Computed values

crystal; symmetry; system; method; result
As₂S₇; P1̄; fixed P₂S₇ cell; r²SCAN+D3(BJ); "mean distance to the nearest neighbour 2.091 Å; mean distance from the As site to its 4 nearest neighbours 2.205 Å"
TiS₃; P2₁/m; shear strain of +4.5% between the [010] and [001] directions; HSE06+D3; "mean distance to the nearest neighbour 2.224 Å; shortest distance from S to its first shell of neighbours 2.013 Å; longest distance from S to its first shell of neighbours 2.631 Å"
alpha-CF₄; -; at a pressure of 1 GPa; HSE06+D3; "mean distance to the nearest neighbour 1.324 Å; shortest distance from F to its first shell of neighbours 1.324 Å; longest distance from F to its first shell of neighbours 1.325 Å"
Ga₃B₅N₅As₃; P3m1; fixed Al₃B₅N₅As₃ cell; r²SCAN+rVV10; "mean distance to the nearest neighbour 1.910 Å; mean distance from the Ga site to its first shell of neighbours 2.468 Å"
Ta5Nb4; Fmmm; -2.25% uniaxial strain along [010], other dimensions held; r2SCAN; "mean distance to the nearest neighbour 2.823 Å; shortest distance from Ta to its first shell of neighbours 2.824 Å; longest distance from Ta to its first shell of neighbours 2.862 Å"
NiO; I4/mmm; 120-degree spiral spin configuration; rev-vdW-DF2; mean distance to the nearest neighbour 2.075 Å
Mn₃CoGa₄; P4/mmm; +2% (110) biaxial strain, out-of-plane dimension fixed; PBEsol; "mean distance to the nearest neighbour 2.573 Å; shortest distance from Ga to its first shell of neighbours 2.479 Å; longest distance from Ga to its first shell of neighbours 2.750 Å"
Ca₅S₄Se; C2/m; shear strain of +2.25% between the [001] and [010] directions; HSE06; "mean distance to the nearest neighbour 2.833 Å; shortest distance from Se to its first shell of neighbours 2.900 Å; longest distance from Se to its first shell of neighbours 2.951 Å"
In3ScO6; R-3; +5.4% shear strain between [11-20] and [0001]; r2SCAN; "mean distance to the nearest neighbour 2.109 Å; shortest distance from In to its first shell of neighbours 2.118 Å; longest distance from In to its first shell of neighbours 2.297 Å"
Sn₂Ge₅Se₇; R3̄m; +3% (0001) biaxial strain, out-of-plane dimension fixed; r2SCAN; "mean distance to the nearest neighbour 2.913 Å; shortest distance from Ge to its first shell of neighbours 2.881 Å; longest distance from Ge to its first shell of neighbours 2.891 Å"
WB₄; Immm; shear strain of +1.12% between the [100] and [010] directions; r2SCAN; "mean distance to the nearest neighbour 1.873 Å; shortest distance from B to its first shell of neighbours 1.790 Å; longest distance from B to its first shell of neighbours 1.941 Å"
Hg₃S₂Se; P6₃mc; fixed Cd₃S₂Se cell; r2SCAN; "mean distance to the nearest neighbour 2.570 Å; mean distance from the Hg site to its 4 nearest neighbours 2.588 Å"
PbCu₃InS₄; Ama2; fixed BaCu₃InS₄ cell; r2SCAN; "mean distance to the nearest neighbour 2.413 Å; mean distance from the Pb site to its 16 nearest neighbours 3.456 Å"
CsTlCd₂Sb₂; P3̄m1; fixed CsTlZn₂Sb₂ cell; PBEsol; "mean distance to the nearest neighbour 2.964 Å; mean distance from the Cd site to its 3 nearest neighbours 2.687 Å"
NbNi₂; Immm; shear strain of +1.2% between the [001] and [100] directions; r2SCAN; "mean distance to the nearest neighbour 2.562 Å; shortest distance from Ni to its first shell of neighbours 2.549 Å; longest distance from Ni to its first shell of neighbours 2.755 Å"
VSSe; Cm; fixed MoSSe cell; r²SCAN+D3(BJ); "mean distance to the nearest neighbour 2.391 Å; mean distance from the V site to its 6 nearest neighbours 2.420 Å"
Hf₂Ir₂Co₂InGa; P4̄m2; +2% (001) biaxial strain, out-of-plane dimension fixed; r2SCAN; "mean distance to the nearest neighbour 2.728 Å; shortest distance from Ir to its first shell of neighbours 2.743 Å; longest distance from Ir to its first shell of neighbours 3.302 Å"
Y₃Rh₂ZnAu₂; Ama2; shear strain of +1.5% between the [100] and [001] directions; r2SCAN; "mean distance to the nearest neighbour 2.731 Å; shortest distance from Au to its first shell of neighbours 2.749 Å; longest distance from Au to its first shell of neighbours 3.217 Å"
Pd₆CuAuIn₂; P1̄; +1.6% (001) biaxial strain, out-of-plane dimension fixed; r2SCAN; "mean distance to the nearest neighbour 2.726 Å; shortest distance from Cu to its first shell of neighbours 2.678 Å; longest distance from Cu to its first shell of neighbours 3.087 Å"
Ti₂W₂Cu₃; P3m1; fixed Ta₂Ti₂Cu₃ cell; r2SCAN; "mean distance to the nearest neighbour 2.509 Å; mean distance from the W site to its first shell of neighbours 2.892 Å"
HgP₂; P6₃/mmc; +3% (0001) biaxial strain, out-of-plane dimension fixed; HSE06+D3; "mean distance to the nearest neighbour 2.627 Å; shortest distance from Hg to its first shell of neighbours 3.345 Å; longest distance from Hg to its first shell of neighbours 3.671 Å"
NbAlCo; P6₃/mmc; fixed NbRuCo cell; r2SCAN; "mean distance to the nearest neighbour 2.507 Å; mean distance from the Al site to its 14 nearest neighbours 2.755 Å"
Ir₅GaAl₄; P4/mmm; shear strain of +3% between the [110] and [001] directions; r2SCAN; "mean distance to the nearest neighbour 2.561 Å; shortest distance from Ir to its first shell of neighbours 2.560 Å; longest distance from Ir to its first shell of neighbours 2.664 Å"
ScAuSn₅; P4/mmm; fixed ScAuIn₅ cell; r2SCAN; "mean distance to the nearest neighbour 2.935 Å; mean distance from the Sn site to its first shell of neighbours 3.178 Å"